Compound  Symmetry  Case  Method  Remark  Result
Sc3GaO  #63  -  MACE-MPA-0 (machine-learned potential)  -  θD^el 480.3 K
YHf4Ru5  #123  (110) face, t_film = 9.1 Å  r2SCAN+SOC  -  electronic density of states near the Fermi level (within about 0.2 eV) 0.707 states/eV per atom
ordered TaW0.5Mo0.5  #216  neutral missing W atom, 32-atom supercell, elemental reference states  MS1  -  defect formation enthalpy ΔHf 4.3 eV
CaCuF5  C2/c  Sc substituting for Ca, 1 in 4  r²SCAN  not the ground state  unit cell dimension a 8.820 Å; b-axis length 6.292 Å; c-axis lattice parameter 7.521 Å; average distance from the impurity site to the 7 nearest atoms 2.108 Å; volume change per atom -2.349 %